DFT results

According to r2SCAN + T-matrix and Boltzmann transport, H_{As} in InAs (neutral charge state, relaxed off-site H, interstitial-vacancy-like configuration) (remark: this method missed its lab check; the host's gap nearly or wholly closes in this functional) has a phononic thermal conductivity at 300 K with 1 × 10¹⁷ defects per cubic centimeter of 24.1 W/(m·K), a lattice thermal conductivity κ_L (300 K, 1e18 defects/cm³) of 23.4 W/(m·K), a κ_lat(300 K) at a defect concentration of 1×10¹⁹ cm⁻³ of 18.9 W/(m·K), a phonon thermal conductivity at 300 K and a defect density of 1 × 10²⁰ cm⁻³ of 9.81 W/(m·K) and a 300 K lattice thermal conductivity at a defect density of 1E21 cm-3 of 3.96 W/(m·K).
At the PBEsol ΔSCF on HSE06 geometries level, an N atom (bonded to 4 Ga at 1.89 to 1.99 Å; 3.2 Å from the defect's centre; 1.6 Å into the GaN from the interface at the Ga face (0001) of GaN) at an N vacancy with added H (charge +2; 1.4 Å into the GaN from the interface at the Ga face (0001) of GaN) in a stack of pseudomorphic Al0.25Ga0.75N on GaN(0001) (remark: atoms' shifts narrowly missed their lab check; one small model of the interface; the alloy is an ordered stand-in; the passivant doesn't stay bonded at the defect) shows a ΔE_B(N 1s) with respect to the mean E_B inside the GaN without the defect of 0.84 eV, an initial-state (IS) core-level shift ΔE_IS of N 1s, with the mean binding energy inside the defect-free GaN taken as zero of 0.90 eV and a core-hole screening term in the nitrogen 1s photoemission shift from the mean line inside the GaN before the defect is introduced of -0.06 eV.
According to ωB97M-V/SMD//B3LYP-D4, the first transition state in the aqueous cleavage of the Si-Si bond of Si(OH)3-SiH2BH3⁻ (a cluster model of boron-doped silicon) by water (3 further explicit waters, in pure water, associative path; at this point: Si-O forms and 2 H transfers) has a WBI of the Si–Si bond to the leaving group of 0.87, an IAO partial charge of the central Si of 1.50 e, an IAO partial charge of the leaving silicon atom of 0.20 e and a bond order (Wiberg) of the nascent Si–O bond of 0.45.
At the r²SCAN level, an excess Fe atom dissolved in fluorosilicate glass (SiOF) at 7% F (defect charge +2, energetically preferred site of each cell, arithmetic mean over cells) (remark: this method missed its lab check; the glass is a bond-switching model) shows a nearest-neighbor distance of Fe of 2.01 Å.
According to harmonic transition-state theory on r2SCAN+rVV10//rev-vdW-DF2, H transfer to the surface (SiH3N(CH3)2* → SiH2N(CH3)2* + H*) on the Si-terminated Mo3Si(110) slab with a preadsorbed Br layer of 7.4 atoms nm⁻² (supercell area of 1.35 nm²) (remark: the same calculation in rev-vdW-DF2 missed its lab check on clean surfaces' barriers; getting through the layer probably has a higher barrier; may be too fast, as any rise to the separated fragments isn't counted) has a log10 of the forward rate coefficient in s⁻¹ at 200 °C of 0.4, a log10 of the forward rate coefficient in s⁻¹ at 300 °C of 1.9, a log10 of the forward rate coefficient in s⁻¹ at 400 °C of 3.0 and a log10 of the reactive uptake coefficient at 300 °C, excluding site blocking by the layer of -10.7.
At the RPBE ΔSCF on r2SCAN+rVV10 geometries level, a surface Cu atom (bonded to 11 Cu, and to Mo of the adsorbate; 1.1 Å below the adsorbate-free surface's top heavy atom) beside the adsorbed product of the step MoO2Cl2 → MoO2Cl* + Cl* on bare Cu(110) (coverage 0.93 per nm²) (remark: its lab check passed, but had no case like this; not fully relaxed in its magnetic state; the product may have lower forms) shows a Cu 2p3/2 core-level binding energy relative to E_F (calibrated against one experimental peak) of 932.76 eV and a Cu 2p3/2 core-level shift with respect to the substrate line of -0.05 eV.
At the harmonic transition-state theory on rev-vdW-DF2 level, the reaction Pt(CH2CHCH2)2* → Pt(CH2CHCH2)* + CH2CHCH2* on Si-terminated PtSi(011) (axes b < a < c) precovered with 17.7 Pt per nm² (1.58 nm² cell) (remark: this method missed its lab check on clean surfaces' barriers; the surface itself rearranges; may be too fast, as any rise to the separated fragments isn't counted) shows a log10 of the forward rate coefficient in s⁻¹ at 200 °C of 9.7, a log10 of the forward rate coefficient in s⁻¹ at 300 °C of 10.2, a log10 of the forward rate coefficient in s⁻¹ at 400 °C of 10.6 and a log10 of the reaction probability per gas-surface collision at 300 °C of 0.0.
According to harmonic transition-state theory on optB88-vdW//rev-vdW-DF2, the splitting of surface-bound C2H2 into surface-bound CHC and H on the Al/Rh-terminated (110) face of RhAl already carrying 15.8 adsorbed aluminum atoms per square nanometer (supercell area of 1.01 nm²) (remark: the same calculation in rev-vdW-DF2 missed its lab check on clean surfaces' barriers; the surface itself rearranges; an adsorbed state may be short-lived) has a base-10 logarithm of the per-site reverse rate constant in s⁻¹ at 300 °C and unit coverages of 3.4.
At the HSE06 on r2SCAN geometries level, an O atom (bonded to 3 In at 2.05 to 2.12 Å) in amorphous oxide of In and Ga in the atomic ratio 3:1 (melt-quench model no. 8, without defects) (remark: such values missed their lab check; a learned potential made the glass) shows an electric quadrupole coupling constant C_Q of the O-17 nucleus of 5.65 MHz.
According to HSE06 on r2SCAN geometries, undissociated screw dislocation with interstitial Co at its core, in Si (space group No. 227) (Burgers vector 1/2⟨110⟩, line along ⟨110⟩, core structure: glide set, reconstructed with a double period, one defect per 15.4 Å of line) (remark: the same calculation in r2SCAN missed its lab check; for the charge and state that HSE06 prefers; the clean core has a lower form, which was corrected for) has a segregation energy to the dislocation for charge state +1, sign chosen so that positive means attraction of 0.07 eV, a segregation energy to the dislocation for charge state 0, sign chosen so that positive means attraction of 0.57 eV and a segregation energy to the dislocation for charge state -1, sign chosen so that positive means attraction of 1.06 eV.
At the PBE0-D3(BJ)//ωB97X-D3(BJ) level, the gas-phase conversion of Ta(CH3O)2I3 to Ta(CH3O)3I2 via protonolysis by CH3OH with release of HI (remark: the same calculation in ωB97M-V missed its lab check on transition metals' reaction enthalpies) shows a ΔH of reaction at 298 K of -13.0 kJ mol⁻¹.
At the LAK on r2SCAN geometries level, an O atom (bonded to 1 Ga and 2 Zn; 2.87 Å from the defect) at an O vacancy (charge +2; the missing O was bonded to 2 In and 2 Zn; nearest metals In at 1.8 Å, Zn at 2.0 Å, Zn at 2.3 Å, In at 3.0 Å and Ga at 3.3 Å) in amorphous multicomponent oxide with In, Ga and Zn cations in a mole ratio of 2:3:1 (remark: such values missed their lab check; a learned potential made the glass) shows an electric quadrupole coupling constant C_Q of the O-17 nucleus of 4.30 MHz.
At the PBEsol ΔSCF on r2SCAN+rVV10 geometries level, a C atom (bonded to 2 H and 2 C; one of 4 alike) of intact adsorbed HexSH on hydroxylated anatase TiO2 (001) facet with 4.7 singly coordinated OH groups per nm² (adsorbed at a surface density of 0.78 × 10¹⁴ per cm²) (remark: its lab check passed, but had no case like this; the real surface's full reconstruction is left out) shows a C 1s BE (vs. E_vac of the adsorbate-free surface, one-point calibration to experiment) of 289.82 eV.
According to rev-vdW-DF2 on r2SCAN+rVV10 geometries, one N2 molecule in GeS2 in non-crystalline form (most stable location in one simulation box, center-to-nearest-atom distance in undisturbed glass: 3.78 Å, shortest contact: N···S 3.28 Å) (remark: not checked against measurements; a learned potential made the glass) has a ΔE_sol (free gas → dissolved state, negative if exothermic) of -0.29 eV.
According to HSE, a Si dangling bond (backed by three Si, a model of the Pb1 centre) near the interface of SiO2 on Si(001), model 2 (1.1 Å into the Si from interface 2, total charge +1, reaction: Si-H → H in one of that atom's back bonds) (remark: one path at one site in one model; this method missed its lab check) has a transition-state energy relative to the neutral passivated site and a hole at the Si valence-band maximum of 1.89 eV and a product-state energy relative to the isolated neutral passivated site and a hole at the top of the Si valence band of 1.47 eV.
According to r2SCAN+rVV10, a shorted capacitor of polar (Pca21) ZrO2 (001) between IrAl(110) electrodes (8 cation planes thick, CsCl-type IrAl strained to fit the film, abrupt single-domain model, polarization counted from cubic fluorite, polarized from bottom to top, with one O moved from the film's outermost layer into the electrode at the bottom interface, one per 80 Å², neutral cell, planes counted from the interface that the polarization points away from) (remark: not checked against measurements; an electrode reconstructed) has a DOS at the Fermi level in cation layer 1 of 0.072 per eV per cation, a DOS at the Fermi level in cation layer 2 of 0.0028 per eV per cation, a DOS at the Fermi level in cation layer 3 of 0.00022 per eV per cation, a DOS at the Fermi level in cation layer 4 of 1.7e-05 per eV per cation, a DOS at the Fermi level in cation layer 5 of 1.7e-05 per eV per cation and a DOS at the Fermi level in cation layer 6 of 0.00021 per eV per cation.
At the B3LYP-D4/C-PCM level, the third transition state in the aqueous cleavage of the Si-O bond of Si(OH)3-OH by water (4 further explicit waters, in pure water, associative path; at this point: Si-O breaks) shows a Si(central)–O(leaving) bond length of 2.247 Å and a magnitude of the unstable-mode frequency of 146 cm⁻¹.
At the r²SCAN level, an O atom (bonded to 4 Zn; 3.38 Å from the defect) at an O vacancy (charge 0; the missing O was bonded to 4 Zn; nearest metals Zn at 1.7 Å, Zn at 1.8 Å, Zn at 1.9 Å, Zn at 2.1 Å and Zn at 3.2 Å) in amorphous oxide of In and Zn in the atomic ratio 1:5 (remark: not checked against measurements; a learned potential made the glass; it may ionize in a larger cell; with the core hole its sign may differ) shows an initial-state O 1s binding energy relative to the average for oxygen in the defect-free film of -0.33 eV and an O 1s BE shift (initial state only, same atom, defective minus pristine) of 0.03 eV.
According to r2SCAN ΔSCF on r2SCAN+rVV10 geometries, an O atom (bonded to C, and to Al of the surface) of intact adsorbed HCOOH on clean Al(111) surface (adsorbed at a surface density of 0.91 × 10¹⁴ per cm²) (remark: not checked against measurements) has an O 1s BE shift (after adding the work function of the surface without adsorbates, reference: O attached to C in HCOOH vapor) of -3.72 eV, an O 1s BE shift, initial-state part (adsorbate-free surface WF added, reference: O bonded to C in gas-phase HCOOH) of -0.18 eV and an O 1s BE shift due to final-state effects, referenced to O bound to C in HCOOH vapor (WF of the adsorbate-free surface added to the BE) of -3.54 eV.
At the RPBE on r2SCAN geometries level, Fe_{C} in TaC (space group No. 225) (element-rich limits at μ_i = μ_i(pure element) or where a vacancy formation energy reaches zero, other compounds neglected) (remark: not checked against measurements) shows a heat of solution of bulk iron at the Ta-rich limit of 3.46 eV and a heat of solution of bulk iron at the C-rich limit of 3.88 eV.
At the transition-state theory on ωB97M-V//r2SCAN+rVV10 level, the ligand transfer F* + AlH(CH3)2 → H* + AlF(CH3)2, which hands H to a top Zr atom (originally bonded to 6 F) on (-111) crystal plane of beta-phase ZrF4, as a surface (1.80 nm² supercell) (remark: r2SCAN+rVV10 missed its lab check on barriers; a higher saddle may lie on the way; a lower path may exist; the products lie above the transition state) shows a common logarithm of the elementary-step rate constant in s⁻¹ at 150 °C, referenced to the adsorbed state of 6.7, a common logarithm of the elementary-step rate constant in s⁻¹ at 250 °C, referenced to the adsorbed state of 7.9 and a common logarithm of the elementary-step rate constant in s⁻¹ at 350 °C, referenced to the adsorbed state of 8.8.
According to rev-vdW-DF2//r2SCAN+rVV10, the ligand transfer F* + Ga(NMe2)3 → NMe2* + GaF(NMe2)2, which hands NMe2 to a top Al atom (originally bonded to 4 F and 2 O) on amorphous AlOF (a-AlOF) (1.39 nm² supercell) (remark: r2SCAN+rVV10 missed its lab check on barriers; a higher saddle may lie on the way; a lower path may exist; one site of one small amorphous model; the barrier may be largely the molecule's release from another site; the starting site has a lower form) has an activation energy E_a, referenced to the adsorbed state of 3.25 eV, a transition-state energy vs. reactants at infinite separation of 0.18 eV, an E_a,rev (from the adsorbed products) of 1.94 eV and an overall activation barrier including product desorption (maximum energy increase from any state to a subsequent one) of 3.25 eV.
At the r2SCAN+rVV10 on r2SCAN geometries level, the recoil ejection of O from the surface of clean wurtzite ZnO(10-10) surface (kicked atom O, the highest in the slab, with 3 O-Zn bonds to the surface, launched at 25° to the outward surface normal, azimuth random among open directions, cell area 1.34 nm², 0 K) (remark: not checked against measurements) shows an energy required to fully detach neutral O without re-optimisation of any atomic positions of 6.32 eV.
According to r2SCAN+rVV10//rev-vdW-DF2, MoO2Br* → MoO2* + Br* on the Si-terminated Mo5Si3(110) surface (remark: the same calculation in rev-vdW-DF2 missed its lab check; no saddle, and the path may rise further) has an energy barrier of the proposed pathway from the adsorbed reactant of 0.46 eV.